Calculated properties

β-MnO2 (double counting: following, bands: pbesol, kelvin: 600, wavelength: 633) was studied in PBEsol+DMFT at 600 K with no U on the anions, where its gap of the paramagnet in DMFT's optics equals 0.9 eV, its reflectance at 633 nm by DMFT equals 33 %, its absorption coefficient at 633 nm by DMFT equals 16.8 per μm, its photon energy at which an insulator's absorption reaches 5 per μm by DMFT equals 1.4 eV and its solar absorptance of a 200 nm film by DMFT equals 70 %. As measured, MnO2 (β, P42/mnm) has a band gap of 0.26 eV.
Within r2SCAN+DMFT at 600 K with no U on the anions, zinc chromium rhodium oxide (ZnCrRhO4) in P4122, No. 91 (double counting: following, bands: r2scan, kelvin: 600, wavelength: 633) is found to have a gap of the paramagnet in DMFT's optics of 1.8 eV, a reflectance at 633 nm by DMFT of 20 %, an absorption coefficient at 633 nm by DMFT of 0.9 per μm, a photon energy at which an insulator's absorption reaches 5 per μm by DMFT of 2.3 eV and a solar absorptance of a 200 nm film by DMFT of 27 %.
manganese oxide (Mn2O3) in R-3, No. 148 (double counting: following, bands: pbesol, kelvin: 600, wavelength: 633) was studied in PBEsol+DMFT at 600 K with no U on the anions, where its gap of the paramagnet in DMFT's optics equals 1.7 eV, its reflectance at 633 nm by DMFT equals 23 %, its absorption coefficient at 633 nm by DMFT equals 3.9 per μm, its photon energy at which an insulator's absorption reaches 5 per μm by DMFT equals 2.0 eV and its solar absorptance of a 200 nm film by DMFT equals 38 %. As measured, Mn2O3 (ζ, perovskite, P-1) has a band gap of 0.45 eV (direct).
Within PBEsol+DMFT at 600 K with no U on the anions, Bi2NiMnO6 in P21/c (double counting: following, bands: pbesol, kelvin: 600, wavelength: 633) is found to have a gap of the paramagnet in DMFT's optics of 1.7 eV, a reflectance at 633 nm by DMFT of 29 %, an absorption coefficient at 633 nm by DMFT of 2.6 per μm, a photon energy at which an insulator's absorption reaches 5 per μm by DMFT of 2.1 eV and a solar absorptance of an insulator's 200 nm film by DMFT of 36 %.
Within r2SCAN+DMFT at 600 K with no U on the anions, chromium oxide (CrO2) in Cmcm, No. 63 (double counting: following, bands: r2scan, kelvin: 600, wavelength: 633) (remark: as a metal, which may be false) is found to have a gap of the paramagnet in DMFT's optics of 0.0 eV, a reflectance at 633 nm by DMFT of 19 %, an absorption coefficient at 633 nm by DMFT of 16.9 per μm, a weight of the conductivity under 0.5 eV by DMFT, as a share of the bands' of 35 %, a solar absorptance of a metal's flat surface by DMFT of 76 % and a daylight transmittance of a metal's 10 nm film by DMFT of 72 %.
praseodymium iron aluminum nitride (Pr2FeAlN4) in P21/m, No. 11 (double counting: following, bands: pbesol, kelvin: 600, wavelength: 633) was studied in PBEsol+DMFT at 600 K with no U on the anions (remark: as a metal, which may be false; 4f levels left out), where its gap of the paramagnet in DMFT's optics equals 0.0 eV, its reflectance at 633 nm by DMFT equals 27 %, its absorption coefficient at 633 nm by DMFT equals 10.0 per μm, its weight of the conductivity under 0.5 eV by DMFT, as a share of the bands' equals 6 %, its solar absorptance of a metal's flat surface by DMFT equals 73 % and its daylight transmittance of a metal's 10 nm film by DMFT equals 61 %.
MoBO3 in R-3c, No. 167 (double counting: following, bands: r2scan, kelvin: 600, wavelength: 633) was studied in r2SCAN+DMFT at 600 K with no U on the anions, where its gap of the paramagnet in DMFT's optics equals 1.8 eV, its reflectance at 633 nm by DMFT equals 15 %, its absorption coefficient at 633 nm by DMFT equals 1.2 per μm, its photon energy at which an insulator's absorption reaches 5 per μm by DMFT equals 2.5 eV and its solar absorptance of a 200 nm film by DMFT equals 25 %.
Within r2SCAN+DMFT at 600 K with no U on the anions, niobium vanadium oxide (Nb2VO4) in Cm, No. 8 (double counting: following, bands: r2scan, kelvin: 600, wavelength: 633) is found to have a gap of the paramagnet in DMFT's optics of 1.4 eV, a reflectance at 633 nm by DMFT of 32 %, an absorption coefficient at 633 nm by DMFT of 12.6 per μm, a photon energy at which an insulator's absorption reaches 5 per μm by DMFT of 1.6 eV and a solar absorptance of an insulator's 200 nm film by DMFT of 57 %.
magnesium vanadium oxide (MgV2O4) in I41/a, No. 88 (double counting: following, bands: r2scan, kelvin: 600, wavelength: 633) was studied in r2SCAN+DMFT at 600 K with no U on the anions (remark: as a metal, which may be false), where its gap of the paramagnet in DMFT's optics equals 0.0 eV.
Within r2SCAN+DMFT at 600 K with no U on the anions, yttrium titanium oxide (YTiO3) in Pnma, No. 62 (double counting: following, bands: r2scan, kelvin: 600, wavelength: 633) (remark: as a metal, which may be false) is found to have a gap of the paramagnet in DMFT's optics of 0.0 eV, a reflectance at 633 nm by DMFT of 11 %, an absorption coefficient at 633 nm by DMFT of 4.6 per μm, a weight of the conductivity under 0.5 eV by DMFT, as a share of the bands' of 7 %, a solar absorptance of a metal's flat surface by DMFT of 88 % and a daylight transmittance of a metal's 10 nm film by DMFT of 90 %. When YTiO3 (phase not stated) is measured, the band gap is 1.0 eV (Mott insulating phase, approximate).
praseodymium iron oxide (PrFeO4) in Cmc21, No. 36 (double counting: following, bands: pbesol, kelvin: 600, wavelength: 633) was studied in PBEsol+DMFT at 600 K with no U on the anions (remark: 4f levels left out), where its gap of the paramagnet in DMFT's optics equals 0.4 eV, its reflectance at 633 nm by DMFT equals 37 %, its absorption coefficient at 633 nm by DMFT equals 32.7 per μm, its photon energy at which an insulator's absorption reaches 5 per μm by DMFT equals 0.8 eV and its solar absorptance of a 200 nm film by DMFT equals 93 %.
Within r2SCAN+DMFT at 600 K with no U on the anions, chromium oxide (Cr5O12) in R-3, No. 148 (double counting: following, bands: r2scan, kelvin: 600, wavelength: 633) is found to have a gap of the paramagnet in DMFT's optics of 1.3 eV, a reflectance at 633 nm by DMFT of 24 %, an absorption coefficient at 633 nm by DMFT of 15.9 per μm, a photon energy at which an insulator's absorption reaches 5 per μm by DMFT of 1.5 eV and a solar absorptance of an insulator's 200 nm film by DMFT of 63 %.